Crystal	Space group	Method	Result
Li3Ni3MnO8	P-1	r2SCAN+U	hole mass along an axis tilted 5° from [101̄] 1.4 m0; hole effective mass at 19° from the normal to the ac plane 15 m0
Y₅CsS₈	C2/m, no. 12	r2SCAN+rVV10	effective hole mass parallel to b 1.5 m0; hole effective mass at 3° from the normal to the bc plane 1.5 m0; hole effective mass at 3 degrees from the crystallographic c direction 2.5 m0
Cs₃HSe₂O₈	C2/c, no. 15	r²SCAN	hole mass along an axis tilted 16° from [101̄] 20 m0; hole mass along an axis tilted 6° from [101] 34 m0; effective hole mass parallel to b 34 m0
RuCuLaBaO₆	P1, no. 1	r²SCAN	hole mass 6° off the ab-plane normal 1.1 m0; hole mass along an axis tilted 6° from [110] 8.3 m0; hole mass along an axis tilted 7° from [11̄0] 12 m0